Simulation summary

aluminium nitride, C incorporated on the Al sublattice, charge -2, spin 1/2, about Cs symmetry, nucleus: N with 1 C at 1.53 Å and 3 Al at 1.88 to 1.95 Å, 1.53 Å from the atom with the most spin, mean of 2 alike / HSE06 hybrid DFT (remark: this charge is never the stable one) / net p spin on the atom (in its PAW sphere) 0.025 electrons
monoclinic indium gallium zinc oxide [#10], oxygen–zinc divacancy, Ga and Zn ordered in rows, charge +1, spin 1/2, on the O site with 2 Ga and 2 Zn at a mean 1.99 Å, about C1 symmetry, nucleus: O with 1 Zn at 2.03 Å and 3 In at 2.13 to 2.17 Å, 2.73 Å from the atom with the most spin / HSE06 hybrid DFT / net p spin on the atom (in its PAW sphere) 0.060 electrons
alpha-aluminium oxide [#167], O self-interstitial, charge +1, spin 1/2, about C1 symmetry, nucleus: O with 4 Al at 1.88 to 1.94 Å, 2.3 Å from the atom with the most spin / HSE06 hybrid DFT / net p spin on the atom (in its PAW sphere) 0.030 electrons
monoclinic ZrO2 [P21/c], vacancy of O, charge +1, spin 1/2, on the O site with 3 Zr at a mean 2.09 Å, about C1 symmetry, nucleus: O with 4 Zr at 2.13 to 2.31 Å, 6.09 Å from the atom with the most spin / HSE06 hybrid DFT / net p spin on the atom (in its PAW sphere) 0.006 electrons
α-quartz silicon(IV) oxide [#154], Hf incorporated on the Si sublattice adjacent to a vacancy on the O sublattice, charge +1, spin 1/2, about C1 symmetry, nucleus: O with 2 Si at 1.59 to 1.64 Å, 1.59 Å from the atom with the most spin / HSE06 hybrid DFT (remark: this charge is never the stable one) / net p spin on the atom (in its PAW sphere) 0.045 electrons
monoclinic HfO2 [P21/c], B on Hf's site, charge +1, spin 1, about C1 symmetry, nucleus: O with 3 Hf at 2.08 to 2.18 Å and 1 O at 2.19 Å, 4.69 Å from the atom with the most spin / HSE06 hybrid DFT (remark: a lower, rearranged state exists) / net p spin on the atom (in its PAW sphere) 0.267 electrons
cubic boron nitride, vacancy on the B sublattice, charge -2, spin 1/2, about C3v symmetry, nucleus: N with 3 B at 1.47 to 1.48 Å, 2.77 Å from the atom with the most spin, mean of 3 alike / HSE06 hybrid DFT / net p spin on the atom (in its PAW sphere) 0.036 electrons
zircon-type hafnium(IV) silicate, vacancy on the O sublattice, charge -3, spin 1/2, about Cs symmetry, nucleus: O with 1 Si at 1.78 Å and 2 Hf at 2.05 to 2.17 Å, 3.79 Å from the atom with the most spin, mean of 2 alike / HSE06 hybrid DFT (remark: the state is in doubt) / net p spin on the atom (in its PAW sphere) 0.006 electrons
HfZrO4 [Pc], Al on Zr's site next to a vacancy of O, polar orthorhombic phase, Hf and Zr in alternate (001) planes, charge +2, spin 1/2, on the O site with 2 Hf and 2 Zr at a mean 2.19 Å, about C1 symmetry, nucleus: O with 2 Zr at 2.04 to 2.29 Å and 1 Hf at 2.07 Å, 2.61 Å from the atom with the most spin / HSE06 hybrid DFT / net p spin on the atom (in its PAW sphere) 0.059 electrons
beta-trisilicon tetranitride, interstitial C, charge -1, spin 1/2, about Cs symmetry, nucleus: N with 1 C at 1.47 Å and 1 Si at 1.90 Å, part of the defect and with the most spin / HSE06 hybrid DFT / net p spin on the atom (in its PAW sphere) 0.529 electrons
rutile titanium(IV) oxide [#136], Mg incorporated on the Ti sublattice, charge -1, spin 1/2, about Cs symmetry, nucleus: O with 3 Ti at 1.93 to 2.01 Å, 2.76 Å from the atom with the most spin, mean of 2 alike / HSE06 hybrid DFT (remark: this charge is never the stable one) / net p spin on the atom (in its PAW sphere) 0.016 electrons
sinoite (disilicon dinitride oxide), Sb incorporated on the Si sublattice, charge 0, spin 1/2, about C1 symmetry, nucleus: N with 2 Si at 1.69 Å and 1 Sb at 2.02 Å, 2.02 Å from the atom with the most spin / HSE06 hybrid DFT / net p spin on the atom (in its PAW sphere) 0.151 electrons
gallium mononitride, Fe incorporated on the Ga sublattice adjacent to a vacancy on the N sublattice, charge +3, spin 5/2, about C3v symmetry, nucleus: N with 1 Fe at 1.90 Å and 3 Ga at 1.94 to 2.00 Å, 1.9 Å from the atom with the most spin, mean of 3 alike / HSE06 hybrid DFT / net p spin on the atom (in its PAW sphere) 0.120 electrons
bixbyite indium sesquioxide, S incorporated on the O sublattice, charge +3, spin 1/2, about C1 symmetry, nucleus: O with 4 In at 2.20 to 2.26 Å, 2.78 Å from the atom with the most spin / HSE06 hybrid DFT (remark: this charge is never the stable one) / net p spin on the atom (in its PAW sphere) 0.115 electrons
cubic yttrium(III) oxide [#206], vacancy on the Y sublattice, charge -2, spin 1/2, on the Y site with 6 O at a mean 2.28 Å, about C1 symmetry, nucleus: O with 3 Y at 2.29 to 2.41 Å, with the most spin / HSE06 hybrid DFT (remark: this charge is never the stable one) / net p spin on the atom (in its PAW sphere) 0.687 electrons